Computed values

We ran DFT (PBEsol) on a nitrogen substitutional on carbon (site 1 of 2) in hexagonal HfC (hafnium carbide) (P6_3mc, #186) (25% N substitution) (remark: doubtful) and found that its net magnetic moment of the simulation cell (spin only) is 0.034 μ_B and its highest spin magnetic moment among all atomic sites is 0.004 μ_B.

When a silicon substitutional on phosphorus in a sheet of Fe2PCl (11.1% Si substitution) is calculated with DFT (LDA) (remark: doubtful: differences from other cells or methods may come from unequal k-meshes, smearings or other settings), the net magnetic moment of the simulation cell (spin only) is 37.72 μ_B and the highest spin magnetic moment among all atomic sites is 2.027 μ_B.

We ran LDA (VWN) on a gold substitutional on platinum in cubic FePtNi6 (Fm-3m, #225) (site fraction 1/4) (remark: doubtful) and found that its net magnetic moment of the simulation cell (spin only) is 26.15 μ_B.

When a lithium substitutional on cadmium in trigonal ordered Cd0.125Zn0.875S (P3m1, #156) (site fraction 1/4) is calculated with DFT (r2SCAN) (remark: doubtful: the moment doesn't fit the electron count, so bands are partly filled on this k-mesh), the net magnetic moment of the simulation cell (spin only) is 0.555 μ_B and the highest spin magnetic moment among all atomic sites is 0.074 μ_B.

When Fe substituting for Ti in cubic SrTiO3 (Pm-3m) (1 in 8) is calculated with DFT (PBE), the net magnetic moment of the simulation cell (spin only) is 3.926 μ_B and the highest spin magnetic moment among all atomic sites is 3.009 μ_B.

We ran PBE+rVV10L on an oxygen substitutional on nitrogen (next to 6 Al) in cubic ordered Al0.75Ga0.25N (Pm-3m, #221) (site fraction 1/16) (remark: doubtful) and found that its net magnetic moment of the simulation cell (spin only) is 0.186 μ_B and its highest spin magnetic moment among all atomic sites is 0.028 μ_B.

We ran DFT (PBE) on a nitrogen substitutional on oxygen (next to 5 Mg and 1 Zn) in monoclinic Mg5ZnO6 (C2/m, #12) (16.7% N substitution) (remark: doubtful: the moment doesn't fit the electron count, so bands are partly filled on this k-mesh) and found that its net magnetic moment of the simulation cell (spin only) is 0.778 μ_B and its highest spin magnetic moment among all atomic sites is 0.359 μ_B.

We ran DFT (LDA) on a titanium substitutional on vanadium in tetragonal YVO4 (yttrium orthovanadate) (I4_1/amd, #141) (site fraction 1/6) and found that its net magnetic moment of the simulation cell (spin only) is 1 μ_B and its highest spin magnetic moment among all atomic sites is 0.134 μ_B.

When a neutral magnesium-on-silicon antisite in trigonal MgAl2SiO6 (P-3m1, #164) (40-atom supercell) is calculated with r2SCAN+D4 (remark: doubtful: the moment doesn't fit the electron count, so bands are partly filled on this k-mesh), the net magnetic moment of the simulation cell (spin only) is 1.795 μ_B and the highest spin magnetic moment among all atomic sites is 0.173 μ_B.

When Pb substituting for In (next to 1 Ga, 2 S and 1 Se) in In2Ga2S3Se (Pm) (1 in 8) is calculated with DFT (LDA), the net magnetic moment of the simulation cell (spin only) is 0.984 μ_B and the highest spin magnetic moment among all atomic sites is 0.166 μ_B.

We ran DFT (PBEsol) on a neutral vacancy on the tin sublattice (site 2 of 2) in rhombohedral MgCdSn2O6 (R3, #146) (40-atom supercell) and found that its net magnetic moment of the simulation cell (spin only) is 4 μ_B and its highest spin magnetic moment among all atomic sites is 0.442 μ_B.

We ran DFT (PBE) on a neutral vacancy on the fluorine sublattice (3-fold site) in orthorhombic calcium fluoride (24-atom supercell) and found that its net magnetic moment of the simulation cell (spin only) is 1 μ_B and its highest spin magnetic moment among all atomic sites is 0.305 μ_B.

We ran DFT (PBEsol) on a neutral vacancy on the scandium sublattice in monoclinic ScIn2AlN4 (C2/m, #12) (32-atom supercell) (remark: doubtful: the moment doesn't fit the electron count, so bands are partly filled on this k-mesh) and found that its net magnetic moment of the simulation cell (spin only) is 0.838 μ_B and its highest spin magnetic moment among all atomic sites is 0.081 μ_B.

We ran r2SCAN+rVV10 on a carbon substitutional on nitrogen in trigonal Li2MnN2 (P-3m1, #164) (site fraction 1/18) and found that its net magnetic moment of the simulation cell (spin only) is 26 μ_B and its highest spin magnetic moment among all atomic sites is 2.666 μ_B.

When a silicon substitutional on gallium in a sheet of GaSe (gallium selenide) (site fraction 1/18) is calculated with DFT (PBEsol) (remark: doubtful), the net magnetic moment of the simulation cell (spin only) is 0.492 μ_B and the highest spin magnetic moment among all atomic sites is 0.026 μ_B.

We ran DFT (PBEsol) on an antimony substitutional on zinc (site 1 of 4) in monoclinic CdZn4SSe4 (Cm, #8) (site fraction 1/12) and found that its net magnetic moment of the simulation cell (spin only) is 1 μ_B and its highest spin magnetic moment among all atomic sites is 0.242 μ_B.

When a neutral vacancy on the silicon sublattice in β-silicon nitride (28-atom supercell) is calculated with DFT (LDA) (remark: doubtful: the moment doesn't fit the electron count, so bands are partly filled on this k-mesh), the net magnetic moment of the simulation cell (spin only) is 3.711 μ_B and the highest spin magnetic moment among all atomic sites is 0.961 μ_B.

When a neutral native aluminum interstitial in hexagonal InAlO3 (P6_3/mmc, #194) (30-atom supercell) is calculated with PBEsol+D3(BJ) (remark: doubtful), the net magnetic moment of the simulation cell (spin only) is 0.235 μ_B and the highest spin magnetic moment among all atomic sites is 0.040 μ_B.

We ran DFT (PBEsol) on a neutral vacancy on the carbon sublattice (site 4 of 5) in rhombohedral TiSi4C5 (R3m, #160) (40-atom supercell) (remark: doubtful: the moment doesn't fit the electron count, so bands are partly filled on this k-mesh) and found that its net magnetic moment of the simulation cell (spin only) is 1.127 μ_B and its highest spin magnetic moment among all atomic sites is 0.223 μ_B.

When a silver substitutional on cadmium in trigonal ordered Cd0.5Zn0.5S (P3m1, #156) (site fraction 1/9) is calculated with optB88-vdW (remark: doubtful), the net magnetic moment of the simulation cell (spin only) is 0.483 μ_B and the highest spin magnetic moment among all atomic sites is 0.087 μ_B.

We ran DFT (PBEsol) on Ta substituting for Zr in Sr2ZrTiO6 (I4/m) (1 in 4) (remark: doubtful) and found that its net magnetic moment of the simulation cell (spin only) is 0.248 μ_B and its highest spin magnetic moment among all atomic sites is 0.040 μ_B.

When a neutral Al vacancy in AlTaO4 (Pbcn) (48-atom cell) is calculated with DFT (PBEsol), the net magnetic moment of the simulation cell (spin only) is 3 μ_B and the highest spin magnetic moment among all atomic sites is 0.291 μ_B.

When a neutral O interstitial in Cu2O (Pn-3m) (24-atom cell) is calculated with rev-vdW-DF2 (remark: doubtful: the moment doesn't fit the electron count, so bands are partly filled on this k-mesh), the net magnetic moment of the simulation cell (spin only) is 1.875 μ_B and the highest spin magnetic moment among all atomic sites is 0.360 μ_B.

When a zirconium substitutional on tantalum in M'-yttrium tantalate (site fraction 1/4) is calculated with DFT (PBE), the net magnetic moment of the simulation cell (spin only) is 0.979 μ_B and the highest spin magnetic moment among all atomic sites is 0.172 μ_B.